Calculated properties

MoSeTe, nanosheet / GGA-PBEsol (remark: doubtful) / valence band maximum below the vacuum level 4.9 eV
wurtzite AlAs, (10-10)-oriented surface, 6.9 Å film / GGA-PBEsol / valence band maximum below the vacuum level 5.4 eV [experiment: AlAs (F-43m): ionisation energy = 6 eV]